compound	space group	theory	lowest optical phonon frequency at Γ (imaginary shown as negative) [cm^-1]
AsK<sub>2</sub>Li	R3m	HSE	103.6